r2SCAN on HSE06 geometries gives interstitial carbon (C<sub>i</sub>) in 4H-SiC (4H polytype, charge 0, spin 1, about Cs symmetry, nucleus: C with 4 Si at 1.86 to 1.89 Å, 2.77 Å from the atom with the most spin, mean of 2 alike) a net spin on the atom (in its Voronoi cell) of 0.032 electrons.

DFT-HSE06 predicts that N on O's site next to interstitial H in HfSiO4 (I41/amd) (charge +1, spin 1/2, about C1 symmetry, nucleus: Hf with 7 O at 2.04 to 2.30 Å, 1 N at 2.23 Å and 1 H at 2.55 Å, 2.23 Å from the atom with the most spin) (remark: this charge is never the stable one) has a net spin on the atom (in its Voronoi cell) of -0.010 electrons and a net d spin on the atom (in its PAW sphere) of -0.010 electrons.

r2SCAN on HSE06 geometries gives chromium on the gallium site (CrGa) in monoclinic ZnGaInO<sub>4</sub> (P2/m, No. 10) (Ga and Zn ordered in rows, charge +1, spin 1, about Cs symmetry, nucleus: Cr with 5 O at 1.75 to 2.09 Å, part of the defect and with the most spin) a net spin on the atom (in its Voronoi cell) of 1.904 electrons.

DD-PBE0 on HSE06 geometries predicts that a nitrogen-vacancy complex (VSi–NSi) in diamond cubic Si (Fd-3m, No. 227) (charge 0, spin 1/2, about Cs symmetry, nucleus: Si with 4 Si at 2.34 to 2.38 Å, 5.9 Å from the atom with the most spin, mean of 2 alike) has a net spin on the atom (in its Voronoi cell) of 0.027 electrons.

DFT-HSE06 gives a fluorine–fluorine defect pair (FO–FO) in alpha-quartz SiO<sub>2</sub> (P3<sub>2</sub>21, No. 154) (charge -1, spin 1/2, about C1 symmetry, nucleus: F with 1 Si at 1.58 Å, part of the defect, 3.09 Å from the atom with the most spin) (remark: this charge is never the stable one) a net spin on the atom (in its Voronoi cell) of 0.000 electrons.

DFT-HSE06 predicts that interstitial silicon (Si<sub>i</sub>) in zincblende Si<sub>0.5</sub>Ge<sub>0.5</sub> (an ordered alloy, charge -1, spin 1/2, about C1 symmetry, nucleus: Si with 4 Ge at 2.38 to 2.40 Å, 5.17 Å from the atom with the most spin, the lower in isotropic coupling's size of 2 such) (remark: the state is in doubt; probably depends on the cell's size) has a net spin on the atom (in its Voronoi cell) of 0.011 electrons, a net s spin on the atom (in its PAW sphere) of 0.004 electrons and a net p spin on the atom (in its PAW sphere) of 0.002 electrons.

DFT-HSE06 predicts that an oxygen–silicon defect pair (O<sub>i</sub>–Si<sub>N</sub>) in β-Si<sub>3</sub>N<sub>4</sub> (P6<sub>3</sub>/m, No. 176) (charge 0, spin 1/2, on the N site with 3 Si at a mean 1.74 Å, about C1 symmetry, nucleus: Si with 4 N at 1.71 to 1.74 Å, 3.44 Å from the atom with the most spin) (remark: this charge is never the stable one) has a net spin on the atom (in its Voronoi cell) of 0.002 electrons and a net s spin on the atom (in its PAW sphere) of 0.001 electrons.

PBEsol on HSE06 geometries gives Ti on Hf's site next to a vacancy of O in monoclinic HfO2 (P21/c) (charge 0, spin 1, on the O site with 3 Hf at a mean 2.08 Å, about C1 symmetry, nucleus: Ti with 6 O at 2.04 to 2.26 Å, part of the defect and with the most spin) a net spin on the atom (in its Voronoi cell) of 1.208 electrons.

r2SCAN on HSE06 geometries gives the divacancy (VGe–VGe) in diamond-cubic Ge (Fd-3m, No. 227) (at the measured lattice, charge -1, spin 1/2, about Cs symmetry, nucleus: Ge with 3 Ge at 2.47 to 2.54 Å, 4.49 Å from the atom with the most spin, mean of 2 alike) (remark: this charge is never the stable one; may be spin-contaminated) a net spin on the atom (in its Voronoi cell) of 0.071 electrons.

PBEsol on HSE06 geometries predicts that aluminum on the tin site (AlSn) in rutile SnO<sub>2</sub> (P4<sub>2</sub>/mnm, No. 136) (charge +1, spin 1, about C1 symmetry, nucleus: Sn with 6 O at 2.06 to 2.08 Å, 4.67 Å from the atom with the most spin) (remark: not a gapped ground state in this method) has a net spin on the atom (in its Voronoi cell) of -0.001 electrons.

r2SCAN on HSE06 geometries gives aluminum on the titanium site (AlTi) in rutile (TiO<sub>2</sub>) (charge 0, spin 1/2, about C1 symmetry, nucleus: O with 3 Ti at 1.90 to 2.02 Å, 2.77 Å from the atom with the most spin, mean of 2 alike) a net spin on the atom (in its Voronoi cell) of 0.029 electrons.

r2SCAN on HSE06 geometries gives the hydrogen interstitial (H<sub>i</sub>) in ZB GaAs (charge 0, spin 1/2, about C3v symmetry, nucleus: Ga with 1 H at 1.68 Å and 3 As at 2.43 Å, 3.39 Å from the atom with the most spin) (remark: this charge is never the stable one) a net spin on the atom (in its Voronoi cell) of 0.130 electrons.